Ta2Co3Ga [P6_3/mmc]
functional: r²SCAN
ΔH_f: -0.21 eV atom⁻¹

Sr3AgIn [Cmcm]
functional: r²SCAN
ΔH_f: -0.31 eV atom⁻¹

Ca2Au5Si3 [Cmc2_1]
functional: r²SCAN
ΔH_f: -0.46 eV atom⁻¹

SrCuPuSe4 [P2_1/m]
functional: r²SCAN
ΔH_f: -1.43 eV atom⁻¹

BaSrSn6 [P-6m2]
functional: r²SCAN
ΔH_f: -0.43 eV atom⁻¹

Ba2Ta2O7 [C2/m]
functional: r²SCAN
ΔH_f: -3.16 eV atom⁻¹

Ni2Cu2AuZn2 [C2/m]
functional: r²SCAN
ΔH_f: -0.08 eV atom⁻¹

CaMg2Zn6 [Immm]
functional: r²SCAN
ΔH_f: -0.13 eV atom⁻¹

LaAg3Sn2 [C2/m]
functional: r²SCAN
ΔH_f: -0.36 eV atom⁻¹

Na2PuCdSb2 [Pmc2_1]
functional: r2SCAN+rVV10
ΔH_f: -0.59 eV atom⁻¹

TlCuZn2Br6 [C2/c]
functional: r2SCAN+rVV10
ΔH_f: -0.81 eV atom⁻¹

CaMg2Cu [P4/nmm]
functional: r²SCAN
ΔH_f: -0.06 eV atom⁻¹

SrHgI2 [R-3m]
functional: r2SCAN+rVV10
ΔH_f: -1.34 eV atom⁻¹

YCoGa [P-62m]
functional: r²SCAN
ΔH_f: -0.36 eV atom⁻¹

Sc3NiGa2Al3 [P-62m]
functional: r²SCAN
ΔH_f: -0.74 eV atom⁻¹

Li2IrPdN [P4/mmm]
functional: r²SCAN
ΔH_f: -0.36 eV atom⁻¹